Computed values

NiTe (nickel(II) telluride) in P63/mmc, keeping the TiTe lattice by PBEsol -> maximum spin magnetic moment on a single atom 0.000 Bohr magnetons
Mg2FeIrO6 in P21/c by r2SCAN -> maximum spin magnetic moment on a single atom 3.960 Bohr magnetons
CoMnFeO4 in C2/c by r2SCAN -> maximum spin magnetic moment on a single atom 4.080 Bohr magnetons
KBaFeO3 in Cmce by PBE+U -> maximum spin magnetic moment on a single atom 4.100 Bohr magnetons
rock-salt neodymium monoselenide by HSE06 -> maximum spin magnetic moment on a single atom 3.122 Bohr magnetons [experiment: ordered moment 1.57 μB (cubic, for Nd, 4.2 K)]
Sr2TiMnO6 in P4/mmm, uniaxially strained by +1% along [100] by LDA (remark: not the ground state) -> maximum spin magnetic moment on a single atom 2.508 Bohr magnetons, total energy per atom referenced to zero strain 0.940 meV/atom, stress along the uniaxial loading direction (positive for tension) 2.998 GPa
KLaRu2O6 in P4/mmm by r2SCAN (remark: doubtful) -> maximum spin magnetic moment on a single atom 0.031 Bohr magnetons
NaLiCr2F8 in Immm by PBE -> maximum spin magnetic moment on a single atom 2.767 Bohr magnetons
InCoO2 in P41212 by r2SCAN -> maximum spin magnetic moment on a single atom 2.560 Bohr magnetons
Co21Pd6Au in P4/mmm by PBE -> maximum spin magnetic moment on a single atom 1.850 Bohr magnetons
Ba3V2AlO9 in Cm by r2SCAN -> maximum spin magnetic moment on a single atom 0.940 Bohr magnetons
MnZn4 in Im-3m, under uniaxial strain of +2% in the [001] direction, other dimensions fixed by PBE (remark: not the ground state) -> maximum spin magnetic moment on a single atom 2.869 Bohr magnetons, total energy per atom referenced to zero strain 1.106 meV/atom, stress along the uniaxial loading direction (positive for tension) 1.901 GPa